DFT results

ordered In0.2Al0.8N in Imm2 by r2SCAN meta-GGA -> lowest optical-branch frequency at the BZ center (negative for an imaginary mode) 127.9 cm^-1, isotropic average of the lattice thermal conductivity tensor at 300 K 83.53 W/m·K, lattice thermal conductivity (κ_xx + κ_yy + κ_zz)/3 at 300 K with one isotope per element 83.83 W/m·K
ordered Hg0.5Zn0.5Se in P-4m2 by DFT (PBEsol) -> lowest optical-branch frequency at the BZ center (negative for an imaginary mode) 34.01 cm^-1, isotropic average of the lattice thermal conductivity tensor at 300 K 2.476 W/m·K, 300 K lattice thermal conductivity (LTC) transverse to the c axis 2.774 W/m·K, lattice thermal conductivity κ_L along c at 300 K 1.880 W/m·K, lattice thermal conductivity (κ_xx + κ_yy + κ_zz)/3 at 300 K with one isotope per element 2.498 W/m·K
cubic perovskite CsHgF3, -1.2% (111) biaxial strain by DFT (PBEsol) -> lowest optical-branch frequency at the BZ center (negative for an imaginary mode) 53.18 cm^-1
NaAlVO4 in I-4 by MACE-MPA-0 (machine-learned potential) -> lowest optical-branch frequency at the BZ center (negative for an imaginary mode) 118.4 cm^-1
BaMgAlSn2 in I-4m2 by DFT-LDA -> lowest optical-branch frequency at the BZ center (negative for an imaginary mode) 46.10 cm^-1
SrGdO4 in Cm by DFT (PBEsol) (remark: doubtful: the cells may be in different spin or electronic states, so their differences needn't come from the stated change) -> lowest optical-branch frequency at the BZ center (negative for an imaginary mode) 104.2 cm^-1
NaLiCdTiO4 in I-4, +3% biaxial strain in the (001) plane by r2SCAN meta-GGA -> lowest optical-branch frequency at the BZ center (negative for an imaginary mode) 132.6 cm^-1, mean electronic dielectric constant ε_∞ 3.402, mean long-wavelength refractive index 1.844, birefringence (n_e − n_o) 0.024
Ag2InBS4 in I-4 by PET-OMat-S (machine-learned potential) -> lowest optical-branch frequency at the BZ center (negative for an imaginary mode) 35.45 cm^-1
Sb4GaP4As in Imm2 by PET-OMat-S (machine-learned potential) -> lowest optical-branch frequency at the BZ center (negative for an imaginary mode) -52.47 cm^-1
Ti3C in R-3c, at the lattice parameters of Ti3O by r2SCAN meta-GGA -> lowest optical-branch frequency at the BZ center (negative for an imaginary mode) -79.33 cm^-1
InGaB2N4 in Amm2 by HSE06 hybrid DFT -> lowest optical-branch frequency at the BZ center (negative for an imaginary mode) 124.6 cm^-1
K2NiF4-type Ca2SiO4 in I4/mmm, +2% biaxial strain in (100), no Poisson relaxation by HSE06 hybrid DFT -> lowest optical-branch frequency at the BZ center (negative for an imaginary mode) 180.3 cm^-1